Tl3In2Cl2Br3 (#8), under biaxial strain of +2.4% in the (001) plane, other dimensions fixed by r2SCAN => ΔE vs. the undeformed cell 5.482 meV atom⁻¹, mean in-plane stress (negative in compression) 0.972 GPa